Computed values

Compound & Case & Theory & Ground-state Bader charge of Ge [e] & Shift in the QTAIM atomic charge of Ge from its value in the defect-free crystal [e] \\
\hline
diamond-cubic Ge & substitutional Re, at the measured lattice, charge -1, atom: Ge with 1 Re at 2.39 Å and 3 Ge at 2.46 Å, 2.4 Å from the defect & DFT-r2SCAN & 0.03 & 0.03 \\